First-principles data

Formula; Symmetry; System; Functional; Remark; Formation energy from the elements [eV per atom]
In2AlN2P; Cm; -; SevenNet-0+D3(BJ) (machine-learned potential); -; -0.2
In3GaTeSe3; Cm; atomically thin sheet, 1L; PBEsol+D3(BJ); doubtful: it includes the strain energy of another functional's geometry; -0.3